## Ba4Ge3O10 (I4/mmm), +1.5% uniaxial strain along [110]
DFT (PBEsol) results
remark: without LO-TO splitting
maximum zone-center phonon frequency (no LO-TO splitting): 604 cm-1

## PdIn2 (P4/mmm)
SevenNet-l3i5 (machine-learned potential) results
remark: without LO-TO splitting
maximum zone-center phonon frequency (no LO-TO splitting): 163 cm-1

## AlGa4N2As3 (R3m, no. 160), biaxial ε∥ = +1%, (0001) plane
PET-OMat-S (machine-learned potential) results
remark: without LO-TO splitting
maximum zone-center phonon frequency (no LO-TO splitting): 663 cm-1

## Zn2Pb3Se5 (R3m, no. 160), lattice parameters set to Pb3Zn2S5 values
rVV10 results
remark: without LO-TO splitting
maximum zone-center phonon frequency (no LO-TO splitting): 266 cm-1

## TlScF6 (R-3), at 5 GPa
r2SCAN meta-GGA results
remark: without LO-TO splitting
maximum zone-center phonon frequency (no LO-TO splitting): 585 cm-1

## AlGa4InP6 (P3m1, no. 156)
DFT (PBEsol) results
remark: without LO-TO splitting
maximum zone-center phonon frequency (no LO-TO splitting): 443 cm-1

## PtSn2S4Se2 (C2/m, no. 12), biaxial ε∥ = -0.5%, (100) plane
PET-OMat-S+D3(BJ) (machine-learned potential) results
remark: without LO-TO splitting
maximum zone-center phonon frequency (no LO-TO splitting): 328 cm-1

## V5Ir (Cmmm)
HSE06 hybrid DFT results
remark: without LO-TO splitting
maximum zone-center phonon frequency (no LO-TO splitting): 355 cm-1

## KCsSbF6 (P3m1, no. 156)
r2SCAN meta-GGA results
remark: without LO-TO splitting
maximum zone-center phonon frequency (no LO-TO splitting): 506 cm-1

## ZnAsSe2S (P-1), on the lattice of ZnPSe2S
MACE-MPA-0+D3(BJ) (machine-learned potential) results
remark: without LO-TO splitting
maximum zone-center phonon frequency (no LO-TO splitting): 383 cm-1

## ZnMg4S5 (R3m, no. 160), lattice parameters set to Mg4ZnSe5 values
r2SCAN meta-GGA results
remark: without LO-TO splitting
maximum zone-center phonon frequency (no LO-TO splitting): 357 cm-1

## TlHg2LiSe2O2 (C2, no. 5)
DFT (PBEsol) results
remark: without LO-TO splitting
maximum zone-center phonon frequency (no LO-TO splitting): 499 cm-1

## ZrNbCN (R3m, no. 160)
DFT (PBEsol) results
remark: without LO-TO splitting
maximum zone-center phonon frequency (no LO-TO splitting): 628 cm-1

## CrFe4Co (F-43m)
DFT (PBEsol) results
remark: doubtful; without LO-TO splitting
maximum zone-center phonon frequency (no LO-TO splitting): 443 cm-1

## CsAuSe (Cmcm)
DFT (PBEsol) results
remark: without LO-TO splitting
maximum zone-center phonon frequency (no LO-TO splitting): 234 cm-1

## Rb3RhH6 (Fm-3m), -2.4% uniaxial strain along [110], other dimensions held
r2SCAN meta-GGA results
remark: without LO-TO splitting
maximum zone-center phonon frequency (no LO-TO splitting): 1961 cm-1